First-principles data

[PET-OMAD-S (machine-learned potential)] Cl4Cs2RbTl (I4/mmm), ε_[001] = +1%, uniaxial: lowest ω_opt(Γ) (< 0 if imaginary) = -55.43 cm-1
[MACE-MPA-0 (machine-learned potential)] KMg4Sb3 (P4/mmm), P = 2 GPa: lowest ω_opt(Γ) (< 0 if imaginary) = 47.72 cm-1
[r²SCAN+rVV10] Mo3Se2Te6Ti (P3m1), ε_[1-100] = +2%, uniaxial: lowest ω_opt(Γ) (< 0 if imaginary) = 14.00 cm-1
[rVV10] O11Sc2Si3Sn (P1), fixed Al2SnSi3O11 cell: lowest ω_opt(Γ) (< 0 if imaginary) = 69.38 cm-1
[DFT (PBEsol)] Ta2MoCN2 (Pm): lowest ω_opt(Γ) (< 0 if imaginary) = 134.6 cm-1, dimensionless electron–phonon coupling λ_el-ph = 0.214, mean free path of electrons at 300 K = 15.19 nm
[PET-OMat-S+D3(BJ) (machine-learned potential)] AlCCl4CuO (P-1), +1% axial strain along [100] at fixed cross-section: lowest ω_opt(Γ) (< 0 if imaginary) = 25.60 cm-1
[PET-OMAD-S (machine-learned potential)] fluorite-type AuIn2, +1.6% axial strain along [111] at fixed cross-section: lowest ω_opt(Γ) (< 0 if imaginary) = 110.6 cm-1
[DFT (PBEsol)] BaGa2Sn3 (P6/mmm): lowest ω_opt(Γ) (< 0 if imaginary) = 34.40 cm-1